Calculated properties

low quartz (silicon dioxide), complex formed by a substitutional C impurity at the Si site and a substitutional Sn impurity at the Si site, charge state 0, C1 symmetry by PBEsol at r2SCAN's lattice (remark: the structure may be metastable in r2SCAN) => mean distance from C to 4 O neighbours (for the defect's C) 1.395 Å